Q: What does r2SCAN+rVV10 give for a freestanding Hf0.5Zr0.5O2 membrane with (110) faces and 8 cation layers, derived from the monoclinic P21/c polymorph (interleaved Hf and Zr planes, top and bottom surfaces each with 3 HCl adsorbed per 38 Å² cell) (remark: not checked against measurements; sensitive to the arrangement of H)?
A: The average bond length of OH bonded to 3 cations on the surface with the lower vacuum level is 2.26 Å, the atoms-in-molecules (AIM) charge averaged over OH species bonded to 3 cations on the face with the lower-lying vacuum level is -0.67 e, the average bond length of H2O bonded to 1 cation on the surface with the lower vacuum level is 2.14 Å and the mean Bader charge on H2O coordinated to 1 cation on the lower-vacuum-level side is -0.01 e.